First-principles data

| compound | space group | case | theory | surface energy [J m⁻²] |
|---|---|---|---|---|
| (100)-oriented Ti₃CN₂ surface | P4/nmm | 9.0 Å thick layer | PBEsol | 3.34 |